Calculated properties

## cubic CoTi (Pm$\bar{3}$m, no. 221)
vdW-DF results
density of states within about 0.2 eV of the Fermi level: 1.117 states/eV per atom
mean Fermi velocity: 3.062 10⁵ m/s
spin polarisation near the Fermi level: 21.73 %
largest spin moment on one atom: 0.838 μB

## orthorhombic GaB$_2$As$_2$Sb (Imm2, no. 44), under biaxial strain of +1% in the (100) plane
LDA results
density of states within about 0.2 eV of the Fermi level: 0.135 states/eV per atom

## orthorhombic Sn$_2$NiCu$_4$Ag (Pmm2, no. 25), -3% [010] uniaxial strain
MS1 results
density of states within about 0.2 eV of the Fermi level: 0.333 states/eV per atom

## tetragonal Pd$_2$Ti (I4/mmm, no. 139), under 15 GPa
SCAN results
density of states within about 0.2 eV of the Fermi level: 0.606 states/eV per atom
mean Fermi velocity: 3.580 10⁵ m/s